DFT results

Calculations on Ba4Pt3Si [No. 187] with r2SCAN meta-GGA yield a magnetic moment of 0.0 μB/atom.

Calculations on CdInSr [No. 62] with r2SCAN meta-GGA yield a magnetic moment of 0.0 μB/atom.

With r2SCAN meta-GGA, we obtain for GeMg [No. 123] a magnetic moment of 0.0 μB/atom.

With r2SCAN meta-GGA, we obtain for Ni12P7Sc2 [No. 174] a magnetic moment of 0.0 μB/atom.

Calculations on Ga4LiMg [No. 187] with r2SCAN meta-GGA yield a magnetic moment of 0.0 μB/atom.

With DFT (PBEsol), we obtain for Sr3Ir4Ga4 [I-43m] a magnetic moment of 0.0 μB/atom.

Calculations on H4HfTa [No. 123] with r2SCAN meta-GGA yield a magnetic moment of 0.0 μB/atom.

Calculations on rhombohedral KNbO3 [R3m] with HSE06 hybrid DFT yield a magnetic moment of 0.0 μB/atom.

Calculations on Ag2LiPd2 [No. 166] with r2SCAN meta-GGA yield a magnetic moment of 0.0 μB/atom.

Calculations on SrZn [No. 194] with r2SCAN meta-GGA yield a magnetic moment of 0.0 μB/atom.

Calculations on MgSnP2 [I-42d] with r²SCAN+rVV10 yield a magnetic moment of 0.0 μB/atom.

Calculations on NaPb2S4Sb [No. 5] with r²SCAN+rVV10 yield a magnetic moment of 0.0 μB/atom.

With r²SCAN+U, we obtain for LiNiF2 [C2/m] a magnetic moment of 0.0 μB/atom.

Calculations on DyP2Ru2 [No. 139] with r2SCAN meta-GGA (remark: 4f moments left out) yield a magnetic moment of 0.0 μB/atom.

With r²SCAN+rVV10, we obtain for TaTe4Ti [No. 10] a magnetic moment of 0.0 μB/atom.

With r²SCAN+rVV10, we obtain for PtSbS [P213] a magnetic moment of 0.0 μB/atom.